Calculated properties

When the etch step *AlF2 + HF(g) → *AlF2-F + H (on 1 O) (HF splitting its H-F bond) on a-Al₂O₃ (7.2 F/nm²) (at a site with one Al that starts bonded to F at 1.65, F at 1.72, O at 1.79 and O at 1.82 Å, 1.11 nm² cell) is calculated with r2SCAN+rVV10 (remark: not checked against measurements; one patch of a glass that a learned potential made; one site of one small amorphous model; other bonds change too; the surface is metastable, as it has a lower form), the energy of the same dissociation (from the separated reactants to its lowest product found, which may be bonded otherwise than in the equation) is -2.09 eV.